Calculated properties

[GW (G0W0 from r2SCAN)] SrAgTeF [P4/nmm]: theoretical minimum direct band gap = 2.58 eV, Z factor at the valence band edge = 0.79, CBM quasiparticle weight Z = 0.81, theoretical band gap including spin-orbit coupling = 2.38 eV, theoretical minimum direct band gap with spin-orbit coupling = 2.38 eV
[HSE06 hybrid DFT] ordered Bi2Se1.5S1.5 [Pmc21, no. 26]: theoretical minimum direct band gap = 1.68 eV, theoretical band gap including spin-orbit coupling = 1.11 eV, theoretical minimum direct band gap with spin-orbit coupling = 1.12 eV
[HSE06 hybrid DFT] Li3LaAs2 [P-3m1, no. 164]: theoretical minimum direct band gap = 1.38 eV, theoretical band gap including spin-orbit coupling = 0.81 eV
[HSE06 hybrid DFT] Tl2SrNb2O7 [C2/m, no. 12]: theoretical minimum direct band gap = 3.38 eV, theoretical band gap including spin-orbit coupling = 2.46 eV, theoretical minimum direct band gap with spin-orbit coupling = 3.38 eV
[HSE06 hybrid DFT] In2CrTeO8 [Cmmm]: theoretical minimum direct band gap = 2.47 eV, theoretical band gap including spin-orbit coupling = 2.46 eV
[HSE06 hybrid DFT] RbFe2AuCl8 [P-1]: theoretical minimum direct band gap = 2.72 eV, theoretical band gap including spin-orbit coupling = 2.54 eV
[HSE06 hybrid DFT] Tl4Mg3Cl10 [I4/mmm, no. 139]: theoretical minimum direct band gap = 5.10 eV, theoretical band gap including spin-orbit coupling = 4.80 eV, theoretical minimum direct band gap with spin-orbit coupling = 4.80 eV
[HSE06 hybrid DFT] C13H9Fe2NO6S [P-1]: theoretical minimum direct band gap = 3.36 eV, theoretical band gap including spin-orbit coupling = 3.34 eV
[HSE06 hybrid DFT] RaMn(AsO4)2 [C2/m, no. 12]: theoretical minimum direct band gap = 3.63 eV, theoretical band gap including spin-orbit coupling = 3.60 eV
[r2SCAN+rVV10] α-manganese(II) telluride [P63/mmc, no. 194]: theoretical minimum direct band gap = 1.28 eV, theoretical band gap including spin-orbit coupling = 0.48 eV; vs expt.: smallest direct gap = 1.3 eV (NiAs type, approximate), band gap = 1.3 eV (NiAs type)
[HSE06 hybrid DFT] Na2Ce3Br8 [P1, no. 1]: theoretical minimum direct band gap = 0.72 eV
[HSE06 hybrid DFT] NaLiRuO3 [C2/m, no. 12]: theoretical minimum direct band gap = 2.23 eV
[HSE06 hybrid DFT] Cs2Ag2PaTe4 [C222]: theoretical minimum direct band gap = 2.43 eV
[GW (G0W0 from r2SCAN)] PbS (lead sulphide) [Cmcm, no. 63]: theoretical minimum direct band gap = 1.83 eV, Z factor at the valence band edge = 0.77, CBM quasiparticle weight Z = 0.80, theoretical band gap including spin-orbit coupling = 1.41 eV, theoretical minimum direct band gap with spin-orbit coupling = 1.41 eV; vs expt.: PbS (cubic, Fm-3m): band gap = 0.41 eV (298 K); PbS (rocksalt, Fm-3m): smallest direct gap = 0.41 eV (300 K)
[HSE06 hybrid DFT] Ag2SiTe3 [P21/c]: theoretical minimum direct band gap = 1.35 eV, theoretical band gap including spin-orbit coupling = 1.02 eV, theoretical minimum direct band gap with spin-orbit coupling = 1.33 eV
[HSE06 hybrid DFT] Li14Mn2Se9 [P-3, no. 147]: theoretical minimum direct band gap = 3.64 eV
[r2SCAN+U] SrCaCuO2Cl2 [I4mm, no. 107]: theoretical minimum direct band gap = 2.06 eV
[HSE06 hybrid DFT] AgCuHgGeSe4 [I-4, no. 82]: theoretical minimum direct band gap = 0.42 eV, theoretical band gap including spin-orbit coupling = 0.34 eV, theoretical minimum direct band gap with spin-orbit coupling = 0.34 eV
[HSE06 hybrid DFT] SrCa2MnBr8 [P2/m, no. 10]: theoretical minimum direct band gap = 5.22 eV
[r2SCAN+rVV10] C14H11NO [P21, no. 4]: theoretical minimum direct band gap = 2.91 eV
[r2SCAN meta-GGA] AgInAs2O7 [C2/c, no. 15]: theoretical minimum direct band gap = 1.63 eV
[HSE06 hybrid DFT] CsCN7 (cesium 5-azidotetrazolate) [P212121, no. 19]: theoretical minimum direct band gap = 4.79 eV, theoretical band gap including spin-orbit coupling = 4.59 eV
[r2SCAN+rVV10] Cs2RbBi2Br9 [P321]: theoretical minimum direct band gap = 2.88 eV, theoretical band gap including spin-orbit coupling = 1.97 eV
[HSE06 hybrid DFT] TlCaTeBr [R3m, no. 160]: theoretical minimum direct band gap = 2.99 eV, theoretical band gap including spin-orbit coupling = 2.35 eV, theoretical minimum direct band gap with spin-orbit coupling = 2.69 eV